Computed values

formula; case; theory; remark; result
Al(N(CH3)2)2(Me-amd)* → Al(N(CH3)2)2* + Me-amd* on the Al/Ru-terminated RuAl(110) surface; Me-amd: N,N'-dimethylacetamidinate; rev-vdW-DF2; this method puts whole depositions too far uphill; surface reaction energy ΔE, each adsorbate in its own cell -0.19 eV
O2* → 2 O* on Ru(0001) with 1.3 nm⁻² of preadsorbed hexafluoroacetylacetonate; 1.59 nm² cell, hfac: hexafluoroacetylacetonate; r2SCAN+rVV10//rev-vdW-DF2; "not checked against measurements; an adsorbed state may be short-lived; it may split as it lands"; surface reaction energy ΔE, each adsorbate in its own cell -4.34 eV
decomposition of surface-bound CH3OH to surface-bound CH2OH and H on Mo(321) with 2.7 coadsorbed CH2CHCH2 per nm²; 1.11 nm² cell; r2SCAN+rVV10//rev-vdW-DF2; not checked against measurements; surface reaction energy ΔE, each adsorbate in its own cell -0.60 eV
the reaction acac* → CH3C(CH)O* + CH3CO* on Co/Si-terminated CoSi2(110); acac: acetylacetonate; RPBE//rev-vdW-DF2; not checked against measurements; surface reaction energy ΔE, each adsorbate in its own cell -0.21 eV
ZrSiO4 in non-crystalline form; reaction Zr-O + NH3 → Zr-NH2 + H-O of one molecule with one Zr-O bond, at one 1.93 Å bond picked for a low transition state and for a low product, with the attacked Zr bonded to 7 O, and the leaving O to 2 Zr at an angle of 116° to the bond; rev-vdW-DF2 on r2SCAN+rVV10 geometries; "the same calculation in r2SCAN+rVV10 missed its lab check on reaction energies; a learned potential made the glass; other bonds change too; the search is unsure in glasses with a metal; the attacked bond doesn't fully break"; energy of reaction from the separated gas molecule and glass, negative when energetically favored -0.52 eV
reaction Al(CH3)* → Al* + CH3* on Al/Rh-terminated RhAl(110) precovered with 15.8 Al per nm²; 1.01 nm² cell; r2SCAN+rVV10//rev-vdW-DF2; "this method puts whole depositions too far uphill; the surface itself rearranges"; surface reaction energy ΔE, each adsorbate in its own cell 0.45 eV
reaction HfCp(NH)* + H* → Hf(NH)* + CpH* on Hf/N-terminated HfN(100); -; RPBE//rev-vdW-DF2; this method puts whole depositions too far uphill; surface reaction energy ΔE, each adsorbate in its own cell 1.95 eV
CH3CH2I* → CH3CHI* + H* step on an Ir(111) slab with 2.5 Me-amd per nm² already adsorbed; 1.61 nm² cell, Me-amd: N,N'-dimethylacetamidinate; optB88-vdW//rev-vdW-DF2; not checked against measurements; surface reaction energy ΔE, each adsorbate in its own cell -0.27 eV
adsorbate-free Y2O3(111) (bixbyite); ligand transfer O* + BF3 → O-BF2* + F*, which hands F to a top Y atom (originally bonded to 5 O), 1.94 nm² cell; HSE06-D3(BJ)//r2SCAN+rVV10; "not checked against measurements; the ligand ends on another atom"; ΔE from the separated reactants to the product -2.83 eV
cyclo[CCCHCHCHCH](ads) → cyclo[CCCCHCHCH](ads) + H(ads) on Si/Ti-terminated TiSi2(131) (C54 structure, axes a < b < c); -; optB88-vdW//rev-vdW-DF2; not checked against measurements; surface reaction energy ΔE, each adsorbate in its own cell 0.72 eV
SiHI3* → SiI3* + H* on the Mo/Si-terminated (110) surface of tetragonal MoSi2; -; r2SCAN+rVV10//rev-vdW-DF2; not checked against measurements; surface reaction energy ΔE, each adsorbate in its own cell -0.06 eV
CHNH* dissociating to CNH* + H* on Al/Cu-terminated θ-CuAl2(101); -; rev-vdW-DF2; not checked against measurements; surface reaction energy ΔE, each adsorbate in its own cell 0.50 eV
Ni(111) with 4.8 Cl/nm² on the terrace; etch step *NiCl + *Cl → NiCl2(g) (the Ni is an adatom, and takes Cl from the terrace), 0.83 nm² cell; r2SCAN+rVV10; "not checked against measurements; another form of the site takes a further ligand with no barrier"; "reaction energy to the adsorbed products, before desorption -0.13 eV; ΔE_rxn with the product adsorbed in its lowest-energy form found -0.40 eV"
HfO2(001) (monoclinic phase, bare surface); "etch step *HfCl2 + HCl(g) → *HfCl2-Cl + H (on 1 O), where Cl is shared with Hf (HCl splitting its H-Cl bond; once the site has reacted with 2 HCl), 1.06 nm² cell"; rev-vdW-DF2//r2SCAN+rVV10; "not checked against measurements; the surface is metastable, as it has a lower form"; ΔE from the separated reactants to the product -0.86 eV
bare (110) facet of IrO2; "etch step *Ir + *OH + HF(g) → *Ir-F + H2O(g) (HF turning OH into H2O; once the site has reacted with 1 HF), 1.20 nm² cell"; r2SCAN+rVV10; "not checked against measurements; other bonds change too"; energy change from the separated reactants to the products as adsorbed, desorption not included -1.22 eV
reaction Hf(CH3O)(MeCp)(CH3)* → Hf(CH3O)(CH3)* + (MeCp)* on Si-terminated HfSi(210) (axes b < c < a); -; optB88-vdW//rev-vdW-DF2; this method puts whole depositions too far uphill; surface reaction energy ΔE, each adsorbate in its own cell 1.02 eV